DFT results

Q: What does PBEsol (partly with r2SCAN force constants) + T-matrix and Boltzmann transport give for the Li_Mg defect in magnesia (Fm-3m, No. 225) (q = -1, defect density 1×10²⁰ cm⁻³, without phonon-carrier scattering) (remark: the same calculation in r2SCAN missed its lab check on dopants that give free carriers; the defect's scattering is probably a little low)?
A: The κ_L (300 K, defect IFC perturbation only) is 47.2 W/(m K).

Task: estimate the HSE06 (partly with r2SCAN force constants) + T-matrix and Boltzmann transport result for the F_O defect in alpha-gallium(III) oxide (q = +1, defect density 1×10²⁰ cm⁻³, without phonon-carrier scattering) (remark: the same calculation in r2SCAN missed its lab check on dopants that give free carriers; the defect's scattering is probably a little low).
Answer: lattice thermal conductivity perpendicular to the c axis at 300 K 13.8 W/(m K) and κ_ph(300 K) along c 15.2 W/(m K)

Q: What does PBEsol (partly with r2SCAN force constants) + T-matrix and Boltzmann transport give for the Ni_C defect in 4H-silicon carbide (4H, C(k) site, neutral charge state, defect concentration 1×10²⁰ cm⁻³) (remark: the same calculation in r2SCAN missed its lab check; from a small supercell, whose images affect the defect strongly)?
A: The lattice thermal conductivity perpendicular to the c axis at 300 K is 115 W/(m K) and the κ_ph(300 K) along c is 107 W/(m K).

Q: What does r2SCAN + T-matrix and Boltzmann transport give for the Co_Al defect in w-aluminum nitride (charge state 0, 4 unpaired spins, defect concentration 1e20 cm⁻³) (remark: this method missed its lab check; leaves out scattering by the defect's spin or reorientation)?
A: The lattice thermal conductivity perpendicular to the c axis at 300 K is 176 W/(m K) and the κ_ph(300 K) along c is 171 W/(m K).

Task: estimate the HSE06 (partly with r2SCAN force constants) + T-matrix and Boltzmann transport result for the P_O defect in indium gallium zinc oxide (R3m, No. 160) (ordered cell, site: O (nearest neighbors 3 Ga, 1 Zn), charge state: -1, defect conc.: 1e20 cm^-3, carrier scattering excluded, directional avg.) (remark: the same calculation in r2SCAN missed its lab check on dopants that give free carriers; the real, disordered material conducts heat much less well).
Answer: lattice thermal conductivity κ_L at 300 K in the mass-only approximation for defect scattering 25.3 W/(m K)

Task: estimate the PBEsol (partly with r2SCAN force constants) + T-matrix and Boltzmann transport result for the Mg_Si defect in diamond cubic silicon (defects of charge -2, ignoring scattering from mobile carriers) (remark: the same calculation in r2SCAN missed its lab check on dopants that give free carriers).
Answer: lattice thermal conductivity κ_L (300 K, 1e17 defects/cm³) 131 W/(m K), lattice thermal conductivity at 300 K for a defect concentration of 1 × 10¹⁸ cm⁻³ 128 W/(m K), κ_ph (T = 300 K, n_def = 1 × 10¹⁹ cm⁻³) 112 W/(m K), κ_latt(300 K) at a defect concentration of 1×10²⁰ cm⁻³ 70.0 W/(m K) and k_L (300 K, defect conc. 1e21 cm⁻³) 28.3 W/(m K)

Task: estimate the PBEsol (partly with r2SCAN force constants) + T-matrix and Boltzmann transport result for the Zn_C defect in carbon (Fd-3m, No. 227) (q = -2, defect density 1×10²⁰ cm⁻³, without phonon-carrier scattering) (remark: the same calculation in r2SCAN missed its lab check on dopants that give free carriers; from a small supercell, whose images affect the defect strongly).
Answer: lattice thermal conductivity κ_L at 300 K in the mass-only approximation for defect scattering 636 W/(m K) and κ_L (300 K, defect IFC perturbation only) 985 W/(m K)

Task: estimate the r2SCAN + T-matrix and Boltzmann transport result for the H_O defect in α-aluminum oxide (direction-averaged, defect charge +1, carrier-phonon scattering not included) (remark: this method missed its lab check on dopants that give free carriers; the defect's scattering is probably a little low).
Answer: lattice thermal conductivity κ_L (300 K, 1e17 defects/cm³) 39.5 W/(m K), lattice thermal conductivity at 300 K for a defect concentration of 1 × 10¹⁸ cm⁻³ 39.5 W/(m K), κ_ph (T = 300 K, n_def = 1 × 10¹⁹ cm⁻³) 39.1 W/(m K), κ_latt(300 K) at a defect concentration of 1×10²⁰ cm⁻³ 35.9 W/(m K) and k_L (300 K, defect conc. 1e21 cm⁻³) 24.1 W/(m K)

Task: estimate the HSE06 (partly with r2SCAN force constants) + T-matrix and Boltzmann transport result for the Zr_In defect in zinc-blende indium(III) phosphide (q = +1, defect density 1×10²⁰ cm⁻³, without phonon-carrier scattering) (remark: the same calculation in r2SCAN missed its lab check on dopants that give free carriers; the defect's scattering is probably a little low).
Answer: κ_L (300 K, defect IFC perturbation only) 34.8 W/(m K)

Task: estimate the PBEsol (partly with r2SCAN force constants) + T-matrix and Boltzmann transport result for Al on Zn's site in wurtzite ZnO (P63mc) (charge +1, no free-carrier scattering, 1e20 defects/cm³) (remark: the same calculation in r2SCAN missed its lab check on dopants that give free carriers; the defect's scattering is probably a little low).
Answer: lattice thermal conductivity perpendicular to the c axis at 300 K 37.7 W/(m K) and κ_ph(300 K) along c 41.2 W/(m K)

Q: What does PBEsol (partly with r2SCAN force constants) + T-matrix and Boltzmann transport give for the Fe_i defect in bixbyite indium(III) oxide (Ia-3, No. 206) (charge state +2, 4 unpaired electrons, free-carrier scattering neglected) (remark: the same calculation in r2SCAN missed its lab check on dopants that give free carriers; the defect's scattering is probably a little low; leaves out scattering by the defect's spin or reorientation; may not be converged in the phonon mesh; rough, as an atom is too loosely held to be harmonic)?
A: The lattice thermal conductivity κ_L (300 K, 1e17 defects/cm³) is 12.8 W/(m K), the lattice thermal conductivity at 300 K for a defect concentration of 1 × 10¹⁸ cm⁻³ is 12.6 W/(m K), the κ_ph (T = 300 K, n_def = 1 × 10¹⁹ cm⁻³) is 11.4 W/(m K) and the κ_latt(300 K) at a defect concentration of 1×10²⁰ cm⁻³ is 7.48 W/(m K).

Q: What does HSE06 (partly with r2SCAN force constants) + T-matrix and Boltzmann transport give for Zn on Si's site in β-Si3N4 (P63/m) (charge -2, no free-carrier scattering, 1e20 defects/cm³, averaged over directions) (remark: the same calculation in r2SCAN missed its lab check on dopants that give free carriers; the defect's scattering is probably a little low; may not be converged in the phonon mesh; this method makes the pure crystal's conductivity far too high)?
A: The lattice thermal conductivity κ_L at 300 K for a boundary mean free path of 20 nm is 16.6 W/(m K), the lattice thermal conductivity κ_L at 300 K for a boundary mean free path of 100 nm is 29.1 W/(m K) and the lattice thermal conductivity κ_L at 300 K for a boundary mean free path of 1000 nm is 47.4 W/(m K).

Q: What does PBEsol (partly with r2SCAN force constants) + T-matrix and Boltzmann transport give for the Bi_Ge defect in zinc-blende Ge0.5Si0.5 (F-43m, No. 216) (ordered cell, defect charge +1, defect density 1e20 cm⁻³, scattering by free carriers not included) (remark: the same calculation in r2SCAN missed its lab check on dopants that give free carriers; the real, disordered material conducts heat much less well)?
A: The lattice thermal conductivity κ_L at 300 K for a boundary mean free path of 20 nm is 7.56 W/(m K), the lattice thermal conductivity κ_L at 300 K for a boundary mean free path of 100 nm is 15.1 W/(m K) and the lattice thermal conductivity κ_L at 300 K for a boundary mean free path of 1000 nm is 24.3 W/(m K).

Task: estimate the PBEsol (partly with r2SCAN force constants) + T-matrix and Boltzmann transport result for the As_O defect in monoclinic hafnia (P21/c, No. 14) (O_3c site, off-site As, defect charge -1, scattering by carriers omitted, directional average) (remark: the same calculation in r2SCAN missed its lab check on dopants that give free carriers; the defect's scattering is probably a little low; the host's anharmonic force constants fit less well than usual).
Answer: lattice thermal conductivity κ_L (300 K, 1e17 defects/cm³) 13.1 W/(m K), lattice thermal conductivity at 300 K for a defect concentration of 1 × 10¹⁸ cm⁻³ 13.1 W/(m K), κ_ph (T = 300 K, n_def = 1 × 10¹⁹ cm⁻³) 12.5 W/(m K), κ_latt(300 K) at a defect concentration of 1×10²⁰ cm⁻³ 9.55 W/(m K) and k_L (300 K, defect conc. 1e21 cm⁻³) 4.66 W/(m K)

Q: What does r2SCAN + T-matrix and Boltzmann transport give for the S_As defect in ZB indium(III) arsenide (q = +1, defect density 1×10²⁰ cm⁻³, without phonon-carrier scattering) (remark: this method missed its lab check on dopants that give free carriers; the defect's scattering is probably a little low; the host's gap nearly or wholly closes in this functional)?
A: The κ_L (300 K, defect IFC perturbation only) is 21.2 W/(m K).

Task: estimate the HSE06 (partly with r2SCAN force constants) + T-matrix and Boltzmann transport result for the Na_i defect in diamond-cubic germanium (Fd-3m, No. 227) (defects of charge +1, ignoring scattering from mobile carriers) (remark: the same calculation in r2SCAN missed its lab check on dopants that give free carriers).
Answer: lattice thermal conductivity κ_L (300 K, 1e17 defects/cm³) 66.5 W/(m K), lattice thermal conductivity at 300 K for a defect concentration of 1 × 10¹⁸ cm⁻³ 66.2 W/(m K), κ_ph (T = 300 K, n_def = 1 × 10¹⁹ cm⁻³) 63.9 W/(m K), κ_latt(300 K) at a defect concentration of 1×10²⁰ cm⁻³ 51.7 W/(m K) and k_L (300 K, defect conc. 1e21 cm⁻³) 31.0 W/(m K)